Simulation summary

[r2SCAN meta-GGA] single Y atom inserted into the a-Si:H network at 10 at.% H, q = 0, average of the lowest-energy sites of the cells (remark: this method missed its lab check; a learned potential made the glass; charge or spin leaves the guest in some cells): distance from Y to its nearest atom = 2.60 Å
[r2SCAN meta-GGA] one Y interstitial in organosilicate glass (SiCOH) with one CH3 per Si, q = +1, average of the lowest-energy sites of the cells (remark: this method missed its lab check; the glass is a bond-switching model): distance from Y to its nearest atom = 2.08 Å
[r2SCAN meta-GGA] an extra Y atom in amorphous AlN, charge +1, mean over cells' lowest sites (remark: this method missed its lab check; a learned potential made the glass): distance from Y to its nearest atom = 2.26 Å